Calculated properties

FeScSi (space group I4/mmm, No. 139); r²SCAN; formation energy: -0.53 eV/atom
Sn3Si2 (space group Imma, No. 74); LDA; formation energy: 0.14 eV/atom
CuSc3 (space group Immm, No. 71); rVV10 (remark: doubtful: it includes the strain energy of another functional's geometry); formation energy: -0.11 eV/atom
BaAu4Bi (space group F-43m); MACE-MPA-0 (machine-learned potential); formation energy: -0.39 eV/atom
Sc4C2SbTe (space group P-6m2); TM (remark: doubtful: it includes the strain energy of another functional's geometry); formation energy: -0.89 eV/atom
PtTa8 (space group Fmmm, No. 69); r²SCAN; formation energy: -0.16 eV/atom
Ni5Ir5La2 (space group Pmmm, No. 47); PBEsol; formation energy: -0.38 eV/atom
Au2CsAs (space group Cmcm, No. 63); N12; formation energy: -0.28 eV/atom
CoNi2 (space group Immm); MS-B86bl (remark: doubtful: it includes the strain energy of another functional's geometry); formation energy: -0.02 eV/atom
Zn3ZrY2 (space group P-3m1, No. 164); PET-OMAD-S (machine-learned potential); formation energy: -0.30 eV/atom
Cs4RbCuSb2 (space group R-3m); r2SCAN+rVV10; formation energy: -0.49 eV/atom
thortveitite-type indium digermanate; PBEsol; formation energy: -1.72 eV/atom
IrScY (space group Pnma, No. 62); r²SCAN; formation energy: -0.87 eV/atom
Zn6CaSr5 (space group Cmmm, No. 65); HSE06 (remark: doubtful: it includes the strain energy of another functional's geometry); formation energy: -0.13 eV/atom
RhIr3V12 (space group Fm-3, No. 202); PBEsol; formation energy: -0.47 eV/atom
Sr2PdIn2 (space group C2/m); LDA (remark: doubtful: it includes the strain energy of another functional's geometry); formation energy: -0.59 eV/atom
Pt4S3Se3Te2 (space group Cm, No. 8), nanosheet, 1 monolayer; PET-OMAD-S (machine-learned potential) (remark: doubtful: it includes the strain energy of another functional's geometry); formation energy: -0.34 eV/atom
ReMoS4 (space group Cm, No. 8); rVV10; formation energy: -0.70 eV/atom
SrCaMnBiO6 (space group Cm); r²SCAN; formation energy: -2.26 eV/atom
Al2Au2YSr (space group Pmn2_1, No. 31); MACE-MPA-0 (machine-learned potential); formation energy: -0.67 eV/atom
Li2Rb2SiO4 (space group P-1, No. 2); r²SCAN; formation energy: -2.44 eV/atom
SnY8Sb3Te4 (space group R-3m, No. 166); HSE06; formation energy: -1.47 eV/atom
NbSeSI2 (space group P-1); SevenNet-l3i5 (machine-learned potential) (remark: doubtful: it includes the strain energy of another functional's geometry); formation energy: -0.67 eV/atom
PbSnO3 (space group R-3, No. 148); rVV10 (remark: doubtful: it relaxed to a cell whose proportions differ from the given one's by over 8%); formation energy: -1.57 eV/atom
Ba2P (space group Fd-3m, No. 227); PBEsol; formation energy: -0.84 eV/atom
TaPtCuZn (space group F-43m); HSE06 (remark: doubtful: it includes the strain energy of another functional's geometry); formation energy: -0.41 eV/atom
V3GaN (space group Cmcm); SCAN (remark: doubtful: it includes the strain energy of another functional's geometry); formation energy: -0.80 eV/atom
Lu3Te2SeH3 (space group R32, No. 155); vdW-DF-cx; formation energy: -1.24 eV/atom
Cu3ZnS4 (space group P-43m, No. 215); RPA@r2SCAN (remark: doubtful: it includes the strain energy of another functional's geometry); formation energy: -0.40 eV/atom
Pt4Co3W2 (space group C2/m, No. 12); PBEsol; formation energy: -0.20 eV/atom
MoTaN2 (space group P-6m2, No. 187); HSE06 (remark: doubtful: it includes the strain energy of another functional's geometry); formation energy: -0.67 eV/atom
Sn3Y4La2N2 (space group I-4m2, No. 119); MS-B86bl (remark: doubtful: it includes the strain energy of another functional's geometry); formation energy: -1.02 eV/atom